Computed values

crystal  space group  system  method  remark  result
Ta  Im-3m  interstitial Pd  r2SCAN  not checked against measurements  dissolution energy of Pd, referenced to bulk Pd 3.26 eV
densified amorphous SiO2  -  reaction Si-O + HCl → Si-Cl + H-O of one molecule with one Si-O bond, at one 1.63 Å bond picked as typical, with the attacked Si bonded to 4 O, and the leaving O to 2 Si at an angle of 124° to the bond  r2SCAN on r2SCAN+rVV10 geometries  the same calculation in r2SCAN+rVV10 missed its lab check on reaction energies; the glass is a bond-switching model; the attacked bond doesn't fully break  ΔE_rxn (vs. free molecule + empty glass, negative = favourable) 2.14 eV
H-covered AlN(0001)-2×2 with N adatoms  -  neutral As atom on N's site, A_cell = 1.00 nm²  r2SCAN+rVV10  includes a rearrangement of the surface; its k-points omit Γ, so the gap may be too wide  highest occupied level of the slab (with As in an adatom's place, relative to vacuum) -5.79 eV; lowest unoccupied level of the slab (with As in an adatom's place, relative to vacuum) -2.27 eV; HOMO energy of the slab with As in the second atomic layer vs. vacuum -5.99 eV; LUS of the slab with As in the second atomic layer vs. E_vac -1.85 eV
SiHCl2–H bond-breaking step SiH2Cl2* → SiHCl2* + H* on Si-terminated CoSi2(111) with 1.3 iPr-amd nm⁻² preadsorbed  -  1.49 nm² cell, iPr-amd: N,N'-diisopropylacetamidinate  harmonic transition-state theory on r2SCAN+rVV10//rev-vdW-DF2  the same calculation in rev-vdW-DF2 missed its lab check on clean surfaces' barriers  log10(k_f/s⁻¹) at 200 °C 5.6; log10(k_f/s⁻¹) at 300 °C 6.8; log10(k_f/s⁻¹) at 400 °C 7.6; base-10 logarithm of the per-site reverse rate constant in s⁻¹ at 300 °C and unit coverages -5.4; log10 of the probability of reaction per impinging gas molecule at 300 °C, provided the layer does not block it -6.0
ZB GaAs  -  As-site F, net magnetization 0 μB (q = +2), 1 μB (q = +1)  DD-r2SCAN  one charge is never the lowest (negative U); such values missed their lab check  PL band width W(0 K) for electron capture by the +2 state 0.11 eV
saddle-point configuration for an inward Cl hop at the Si-terminated PtSi(011) surface  -  axes b < a < c, 1.3 Cl atoms/nm², between its most stable site on the surface and that 2.37 to 4.73 Å deep  rev-vdW-DF2  rough, as the saddle is mainly a motion of other atoms; the saddle leads to a state with a displaced host atom  ν_⊥(Cl) (lower of two modes perpendicular to the path, fixed host) 224 cm^-1; vibrational wavenumber of Cl in the frozen host (upper of two modes normal to the path) 242 cm^-1
AlAs  F-43m  cleavage along the (111) plane, cleaved between atomic layers 2.46 Å apart, one surface Al-terminated and the other As-terminated  r2SCAN  may depend on the slab's thickness  maximum atomic moment m_max in the large-separation limit of rigid cleavage 0.34 μ_B
clean InAs(110) surface  -  etch step CF3I(g) → CF3 (on 1 In) + I (on 1 As) (CF3I breaking its C-I bond), 1.57 nm² slab cell  r2SCAN+rVV10  -  zero-point energy contribution to the activation energy from the adsorbed state -0.04 eV; ΔZPE of the transition state relative to the separated reactants -0.03 eV; change in zero-point energy on adsorption, before reaction 0.01 eV; ZPE correction to the reaction energy (separated reactants → product) -0.01 eV
breakdown of CCHCCCHCHCC already adsorbed on rhodium (100) into CCCHCHCC* and CHC*  -  -  harmonic transition-state theory on rev-vdW-DF2  this method missed its lab check on barriers; the barrier may be too low, as DFT didn't follow the whole path  log10(k_f/s⁻¹) at 200 °C 2.8; log10(k_f/s⁻¹) at 300 °C 4.7; log10(k_f/s⁻¹) at 400 °C 6.0; base-10 logarithm of the per-site reverse rate constant in s⁻¹ at 300 °C and unit coverages 0.4
monoclinic HfO2  P2_1/c  Hf-site Be, charge 0, atom: Hf with 7 O at 2.03 to 2.27 Å and 1 Be at 2.78 Å, 2.8 Å from the defect  HSE06 ΔSCF on r2SCAN geometries  such values missed their lab check, which had only other elements; metastable, as the same atoms form a lower defect; the frozen core may make Hf's shifts 10 to 20% too large  Hf 4f core-electron binding energy shift (ΔCEBE) relative to the pristine lattice -0.04 eV
Si-centred dangling bond with mixed Si₂Ge back-bonding in HfO2/SiO2/Si0.75Ge0.25(001) strained to Si  -  0.4 Å into the Si0.75Ge0.25 from interface 1, the upper (001) face of Si0.75Ge0.25 against SiO2, total charge 0, reaction: Si• + HF → Si-F + H  HISS  one path at one site in one model; not checked against measurements  ΔE_rxn (separated reactants → separated products) 0.16 eV
diamond cubic Si  Fd-3m  Ge on Si's site next to interstitial Si, net spin 1 μB at charge +1 and 0 μB at charge 0, in a metastable form at charge +1  r2SCAN + one-dimensional multiphonon theory with HSE06 coupling  it has rearranged away from the named sites; one charge is never the lowest (negative U); one vibration describes it poorly; from an extrapolated curve; other routes probably dominate; such values missed their lab check badly, and real capture can be far faster  electron capture cross section by direct multiphonon emission at 300 K for the defect in charge state +1 1.5e-16 cm²
elementary step HCOOH* → HCO* + OH* over Ir(111) in the presence of 7.8 preadsorbed CO species per nm²  -  slab cell with a surface area of 1.03 nm²  optB88-vdW//rev-vdW-DF2  the same calculation in rev-vdW-DF2 missed its lab check on clean surfaces' barriers; the layer rearranges into a higher form than its reference, and a lower one may exist; any barrier to entering the layer is left out  transition-state level on the energy profile, with the gas-phase reactant as zero 0.14 eV
3C-SiC  F-43m  Al on Si's site next to Al on Si's site, 3C polytype, charge -1, spin 1/2, about C2v symmetry, nucleus: Si with 4 C at 1.83 to 1.89 Å, 1.83 Å from the atom with the most spin, mean of 2 alike  HSE06  the isotropic part lacks core polarization  smallest-magnitude principal value of the ²⁹Si hyperfine tensor 22.2 MHz; median-magnitude eigenvalue of A(²⁹Si) 22.9 MHz; largest-magnitude principal component of A(²⁹Si) 23.0 MHz
near-interface V_Al in a pseudomorphic Al0.5Ga0.5N/GaN(0001) heterostructure  -  d = 1.0 Å into Al0.5Ga0.5N from interface 2, (000-1) N-face of GaN abutting Al0.5Ga0.5N, NN: 4 N  HISS  one site in one model; a metastable level in HSE06; a broken-symmetry spin state; the same calculation in HSE06 missed its lab check  thermodynamic charge transition level ε(+1/0) referenced to the GaN valence band maximum 1.35 eV
Ni2Si  Pnma  interstitial Br, secondary low-energy Br kick-out site at Si, 10 Ni + 1 Si nearest neighbours, ejected Si relocated to an Ni site, distorted Ni sublattice, 0.19 Å off nearest ideal Si site  r2SCAN  rough, from a coarse k-mesh  defect relaxation volume 27.5 Å3
alpha-GaN  -  N-site As adjacent to Ga-site Be, charge +1, atom: N with 1 Be at 1.74 Å, 2 Ga at 2.02 Å and 1 As at 2.22 Å, 1.7 Å from the defect  r2SCAN  -  net Bader charge on N in the ground state -1.59 e; Bader charge difference Δq of N (defective minus pristine crystal) 0.02 e
decomposition of adsorbed Hf(CH2)(CH3) to adsorbed Hf(CH3) and adsorbed CH2 on Hf/N-terminated HfN(100)  -  -  RPBE//rev-vdW-DF2  -  reaction barrier measured from the adsorbed reactant 1.64 eV
MgO  Fm-3m  N on O's site next to a vacancy of O, charge 0, spin 1/2, about C2v symmetry, nucleus: N with 6 Mg at 2.04 to 2.09 Å, part of the defect, 4.74 Å from the atom with the most spin  r2SCAN on HSE06 geometries  in a test radical the isotropic part was over 25% off the all-electron value  ¹⁴N isotropic hyperfine coupling constant 9.52 MHz; nitrogen-14 anisotropic hyperfine parameter (A∥ − a)/2 3.22 MHz
dissociation of adsorbed Ni(PF3)4 into adsorbed Ni(PF3)3 and PF3 on the Al/Ni-terminated NiAl(110) surface already bearing 1.8 PF3 per nm²  -  slab cell with a surface area of 1.64 nm²  harmonic transition-state theory on r2SCAN+rVV10//rev-vdW-DF2  the same calculation in rev-vdW-DF2 missed its lab check on clean surfaces' barriers; may be too fast, as any rise to the separated fragments isn't counted  log10(k_f/s⁻¹) at 200 °C -2.2; log10(k_f/s⁻¹) at 300 °C 0.7; log10(k_f/s⁻¹) at 400 °C 2.7; log10 of the probability of reaction per impinging gas molecule at 300 °C, provided the layer does not block it -10.9
anti-aligned bilayer SnS2 under interlayer sliding (initial stacking AbC AcB, final stacking AbC BaC)  -  strain: -2% biaxial, stacking order: bottom → top, anions: uppercase  optB86b-vdW  not checked against measurements; this method probably binds layers somewhat too strongly  interlayer E_bind 20.09 meV Å⁻²; sliding barrier ΔE 16.32 meV per unit cell; lateral sliding barrier divided by the in-plane cell area 1.458 meV Å⁻²
pristine ZrN(100)  -  ordered monolayer of the phosphonic acid C8H19O3P (R-PO(OH)2 → RPO3H* + ½ H2, R = octyl), molecules packed at 3.18 per nm², 1 to a cell  rev-vdW-DF2  not checked against measurements  SAM formation energy per molecule vs the unfunctionalized surface and gas-phase precursor (negative if exothermic) -4.45 eV; monolayer formation energy per unit area from the uncoated surface and the gas (negative if favourable) -14.2 eV/nm²; work function of the surface without the monolayer 2.73 eV
amorphous In-Zn oxide (In:Zn = 1:2)  -  Zn atom (bonded to 4 O; 2.54 Å from the defect) at interstitial H (charge -1; as a hydroxyl; nearest metals Zn at 2.2 Å, Zn at 2.4 Å, Zn at 2.5 Å, In at 2.7 Å and In at 2.7 Å)  r2SCAN  such values missed their lab check; a learned potential made the glass; metals trap two of the electrons, and in HSE06 such forms are almost never as stable as charge +1; includes a lasting rearrangement of the glass  zinc-67 quadrupolar coupling C_Q 17.4 MHz; EFG tensor asymmetry 0.23
amorphous In-Ga mixed oxide with a molar In-to-Ga ratio of 3:1  -  O atom (bonded to 2 In and 1 Ga; 2.58 Å from the defect) at an O vacancy holding two H (charge 0; as two H on metals; the missing O was bonded to 3 In and 1 Ga; nearest metals Ga at 2.1 Å, In at 2.2 Å, In at 2.2 Å, In at 2.3 Å and In at 3.6 Å)  HSE06 on r2SCAN geometries  such values missed their lab check; a learned potential made the glass  ¹⁷O quadrupole coupling constant (C_Q) 5.11 MHz